Calculated properties

KMg2Au4 (I4/mmm) / DFT-PBE / computed energy band gap 0.00 eV
HgPdPt3S5 (C2) / HSE06 with spin-orbit coupling / computed energy band gap 1.60 eV
alpha-BLi3N2 / hybrid DFT (HSE06) / computed energy band gap 4.69 eV
B3Ca5FO9 (Cm) / GW (G0W0 from r²SCAN) / computed energy band gap 7.32 eV